{"formula": "zincblende InN", "case": "-3% biaxial strain in the (001) plane", "xc": "GFN1-xTB (tight binding)", "energy difference ΔE with respect to the unstrained lattice [meV/atom]": 10.54, "average in-plane normal stress (+ tensile, − compressive) [GPa]": -3.264}
{"formula": "Mg2Pb", "sg": "Fm-3m", "case": "on the lattice of Mg2Sn", "xc": "PET-OMat-S (machine-learned potential)", "minimum optical phonon frequency ω_min at the Γ point (imaginary modes negative) [1/cm]": 176.5}
{"formula": "RhCoAl2", "sg": "P4/mmm", "case": "+1.5% uniaxial strain along [100], other dimensions held", "xc": "RPBE", "density of states within about 0.2 eV of the Fermi energy [states/eV per atom]": 0.410, "mean Fermi velocity ⟨vF⟩ [10⁵ m/s]": 3.562, "energy difference ΔE with respect to the unstrained lattice [meV/atom]": 2.924, "uniaxial stress σ (positive in tension) [GPa]": 4.690}
{"formula": "Sn2SeCTe5", "sg": "P3m1", "xc": "rVV10", "density ρ [g/cm3]": 6.059, "mean nearest-neighbour distance [Å]": 2.891, "unit-cell edge length a [Å]": 4.182, "cell parameter along the c axis [Å]": 17.49, "average distance from the Sn site to the atoms in its nearest-neighbour shell [Å]": 3.172}
{"formula": "TaW2Mo3C6", "sg": "P3m1", "xc": "MACE-MPA-0 (machine-learned potential)", "remark": "without LO-TO splitting", "highest phonon wavenumber at q = 0 (without LO–TO splitting) [1/cm]": 618}
{"formula": "Ge2ScSbTe5", "sg": "Cm", "xc": "rev-vdW-DF2", "remark": "doubtful: the gap is so narrow that the bands may be inverted", "electron effective mass [mₑ]": 0.08}
{"formula": "InCrO3", "sg": "Pna21", "xc": "LDA", "remark": "doubtful: it includes the strain energy of another functional's geometry", "formation energy [eV atom⁻¹]": -2.0}
{"formula": "ordered CsZnSbSe0.5S2.5", "sg": "Cm", "xc": "PBE+D3(BJ)", "directionally averaged hole effective mass (harmonic mean) [mₑ]": 0.848}
{"formula": "wurtzite MgTe", "measured": "band gap 3.49 eV (β, wurtzite, direct)", "xc": "HSE06@PBE", "calculated lowest direct bandgap [eV]": 3.284}
{"formula": "K2Be2AsSb", "sg": "P-6m2", "xc": "LDA", "electron effective mass [mₑ]": 0.42}
{"formula": "O3-LiNiO2", "case": "+3.6% biaxial strain in the (0001) plane, other dimensions held", "xc": "WC", "density of states within about 0.2 eV of the Fermi energy [states/eV per atom]": 0.564, "mean Fermi velocity ⟨vF⟩ [10⁵ m/s]": 1.544, "spin polarisation of the electronic states near the Fermi level [%]": 99.93, "largest atomic spin magnetic moment [μ_B]": 0.772}
{"formula": "InAl2PAs2", "sg": "I-4m2", "case": "at 0.5 GPa", "xc": "GLLB-SC", "directionally averaged hole effective mass (harmonic mean) [mₑ]": 0.262}
{"formula": "Si5Ge3", "sg": "P-43m", "case": "at 1 GPa", "xc": "PBE+D2", "calculated lowest direct bandgap [eV]": 0.434}
{"formula": "Al4PAs3", "sg": "Pmm2", "case": "+1.5% biaxial strain in the (001) plane", "xc": "PBEsol", "directionally averaged hole effective mass (harmonic mean) [mₑ]": 0.247, "energy difference ΔE with respect to the unstrained lattice [meV/atom]": 3.359, "average in-plane normal stress (+ tensile, − compressive) [GPa]": 1.595}
{"formula": "ordered Sn0.125Si0.375Ge0.5", "sg": "Pmm2", "xc": "r²SCAN", "cell volume per atom [Å^3/atom]": 23}
{"formula": "Ga3SbAs2", "sg": "P3m1", "xc": "PBE", "remark": "without LO-TO splitting", "highest phonon wavenumber at q = 0 (without LO–TO splitting) [1/cm]": 251}
{"formula": "ScSbSe2Te", "sg": "R3m", "xc": "LDA", "remark": "without LO-TO splitting", "highest phonon wavenumber at q = 0 (without LO–TO splitting) [1/cm]": 262}
{"formula": "ZrAsBr", "case": "sheet, -1.2% uniaxial strain in its plane, at right angles to a shortest lattice vector", "xc": "PBE0@PBE", "remark": "doubtful", "ionization energy [eV]": 5.7}
{"formula": "ordered Ta0.75Nb0.25C", "sg": "Pmm2", "xc": "PET-OMat-S (machine-learned potential)", "bulk modulus B0 [GPa]": 272}
{"formula": "Sc2Cr4Si5", "sg": "Ibam", "xc": "PBE", "formation energy [eV atom⁻¹]": -0.5}
{"formula": "D019 Ti3Ga", "case": "+0.75% biaxial strain in the (0001) plane", "xc": "PET-OMat-S (machine-learned potential)", "minimum optical phonon frequency ω_min at the Γ point (imaginary modes negative) [1/cm]": 122.5}
{"formula": "CdI2-type MgI2", "xc": "GW (G₀W₀@PBE)", "calculated lowest direct bandgap [eV]": 5.287}
{"formula": "cubic perovskite PbSnO3", "case": "on the lattice of CaSnO3", "xc": "PBE", "electron effective mass [mₑ]": 0.25}
{"formula": "TaSiCSn", "sg": "Pmm2", "case": "-1.6% biaxial strain in the (001) plane", "xc": "PBE", "remark": "doubtful", "energy difference ΔE with respect to the unstrained lattice [meV/atom]": 5.965}